Simulation summary

PtVSe2Te2 (P3m1, No. 156); rev-vdW-DF2; net magnetic moment μ 0.23 μB per atom